Calculations on cyclo[CCHCH(O)CH2CH2CH]* + * → cyclo[CCCH2CH2CH(O)CH]* + H* over Ru(0001) with rev-vdW-DF2 yield a C-H distance in the transition state (breaking bond) of 1.59 Å, a magnitude of the transition state's imaginary frequency (rigid slab) of 815 cm-1, a net Bader charge on the adsorbate in the transition state of -1.06 e and a zero-point correction to the forward barrier of -0.15 eV.